Calculated properties

According to r2SCAN ΔSCF, a platinum atom occupying an aluminum lattice site in sapphire (Al$_{2}$O$_{3}$) (charge -3, atom: Al with 6 O at 1.77 to 2.24 Å, 3.0 Å from the defect) (remark: such values missed their lab check, which had only other elements) has a binding-energy shift of the Al 2p photoemission peak from its position in the defect-free material of -1.43 eV, an initial-state Al 2p binding-energy shift with respect to the pristine crystal of -1.42 eV and a ΔE$_{B}$(Al 2p) due to final-state effects (vs. the pristine host) of -0.01 eV.

At the PBEsol ΔSCF on r2SCAN geometries level, interstitial N next to interstitial N in wurtzite AlN (P63mc) (charge -2, atom: Al with 5 N at 1.77 to 2.15 Å, 1.8 Å from the defect) (remark: such values missed their lab check, which had only other elements) shows a binding-energy shift of the Al 2p photoemission peak from its position in the defect-free material of -1.72 eV.